{"formula": "Al1 In1 O4 Zn1", "sg": "#63", "xc": "r²SCAN", "computed least direct gap [eV]": 2.39}
{"formula": "AlCr5Se8", "sg": "F-43m", "xc": "r²SCAN", "computed least direct gap [eV]": 0.73}
{"formula": "Tl2SnF6", "sg": "P-3m1", "xc": "r²SCAN", "computed least direct gap [eV]": 4.81, "computed band gap with spin-orbit coupling [eV]": 4.64}
{"formula": "Ag2CrS2F", "sg": "P-3m1", "xc": "r²SCAN", "computed least direct gap [eV]": 0.95}
{"formula": "Ba3Yb2O5Te", "sg": "P4/mmm", "xc": "r²SCAN", "computed least direct gap [eV]": 0.53, "computed band gap with spin-orbit coupling [eV]": 0.10}
{"formula": "Fe₃(PO₄)₂·8H₂O", "sg": "#12", "xc": "r2SCAN+U+rVV10", "computed least direct gap [eV]": 3.28}
{"formula": "Cs2 F5 Mn1", "sg": "#123", "xc": "r2SCAN+U", "computed least direct gap [eV]": 2.39}
{"formula": "Ba1 S3 V1", "sg": "#36", "xc": "r²SCAN", "computed least direct gap [eV]": 0.70}
{"formula": "Ca2 O8 Sr1 V2", "sg": "#148", "xc": "r²SCAN", "computed least direct gap [eV]": 4.15}
{"formula": "Mn1 S14 Si2 Y6", "sg": "#143", "xc": "r²SCAN", "computed least direct gap [eV]": 1.76}
{"formula": "Gd7 O12 Y1", "sg": "#24", "xc": "r²SCAN", "computed least direct gap [eV]": 4.02}
{"formula": "Al2 Ba2 Ca1 F14 Mg1", "sg": "#15", "xc": "r²SCAN", "computed least direct gap [eV]": 8.43}
{"formula": "B2 O4 Sr1", "sg": "#14", "xc": "r²SCAN", "computed least direct gap [eV]": 6.97}
{"formula": "As2 In1 K2 Na1", "sg": "#72", "xc": "r2SCAN+rVV10", "computed least direct gap [eV]": 1.18}
{"formula": "B4 H16 Li1 Y1", "sg": "#111", "xc": "r2SCAN+rVV10", "computed least direct gap [eV]": 6.32}
{"formula": "Mn2 O5 Sr2", "sg": "#55", "xc": "r2SCAN+U", "computed least direct gap [eV]": 1.97}